{"formula": "Y6SnGe2Se3", "sg": "C2/m", "xc": "r2SCAN+rVV10", "volume [Å³/atom]": 25.6}
{"formula": "Rb6V3Br14", "sg": "P3", "xc": "r2SCAN+U+rVV10", "volume [Å³/atom]": 35.1}
{"formula": "La6Zn2Ga", "sg": "Fmmm", "xc": "r2SCAN", "volume [Å³/atom]": 30.5}
{"formula": "ZrNi5Al2", "sg": "I4/mmm", "xc": "r2SCAN", "volume [Å³/atom]": 12.3}
{"formula": "ScTaAl4", "sg": "F-43m", "xc": "r2SCAN", "volume [Å³/atom]": 16.6}
{"formula": "MgTiRhIn", "sg": "F-43m", "xc": "r2SCAN", "volume [Å³/atom]": 16.6}
{"formula": "Rb3Ag2CeBr9", "sg": "C2/m", "xc": "r2SCAN+rVV10", "volume [Å³/atom]": 33.8}
{"formula": "Ba4SrMg", "sg": "P4/mmm", "xc": "r2SCAN", "volume [Å³/atom]": 57.7}
{"formula": "Sr2RhPt3Sb4", "sg": "P-4m2", "xc": "r2SCAN", "volume [Å³/atom]": 23.1}
{"formula": "Pd4Cu3Ga2", "sg": "P-3m1", "xc": "r2SCAN", "volume [Å³/atom]": 13.5}
{"formula": "Cs2PtTe2", "sg": "Immm", "xc": "r2SCAN+rVV10", "volume [Å³/atom]": 37.5}
{"formula": "CuCo2O4", "sg": "I41/amd", "xc": "r2SCAN+U", "volume [Å³/atom]": 9.2}
{"formula": "Ba2ThPuO6", "sg": "C2/m", "xc": "r2SCAN+U", "volume [Å³/atom]": 17.6}
{"formula": "C10H21ClCuN3Si", "sg": "P-1", "xc": "r2SCAN+rVV10", "volume [Å³/atom]": 8.8}
{"formula": "NaSeO2", "sg": "P2/c", "xc": "r2SCAN+rVV10", "volume [Å³/atom]": 15.2}
{"formula": "SrCu4Al6", "sg": "P-6m2", "xc": "r2SCAN", "volume [Å³/atom]": 16.0}